{"formula": "monoclinic HfO2", "sg": "P21/c", "case": "Ta on Hf's site next to interstitial H, charge 0", "xc": "r2SCAN", "Bader charge of Hf (mean over 2 atoms 3.7 Å from the defect's centre) [e]": 2.65, "Bader charge of Hf (one atom 3.8 Å from the defect's centre) [e]": 2.65, "Bader charge of O (one atom 4.4 Å from the defect's centre) [e]": -1.35}